DFT results

formula; case; theory; remark; result
Si(100)-(2×1)-H with singly H-terminated dimer atoms; reaction Si-H* + CoCp2 → Si-Co(C5H5)* + CpH (ligand exchange on a hydrogen-ended surface), in-plane supercell area 1.18 nm²; r²SCAN+rVV10; "not checked against measurements; a spin crossing wasn't calculated"; "surface reaction barrier from the adsorbed reactant, E_act 1.37 eV; transition state energy with respect to the isolated reactants 0.84 eV; barrier for the back reaction out of an intermediate 0.81 eV"
hydroxylated α-cristobalite SiO₂(101) with 4.9 single silanols per nm²; reaction O-H* + TaCl5 → O-TaCl4* + HCl (first ligand exchange), in-plane supercell area 1.63 nm²; r²SCAN+rVV10; this method missed its lab check on barriers; "surface reaction barrier from the adsorbed reactant, E_act 0.46 eV; transition state energy with respect to the isolated reactants -0.69 eV; barrier for the back reaction out of an intermediate 0.48 eV; effective energy barrier including the desorption step (largest climb from any state to any later state) 0.64 eV"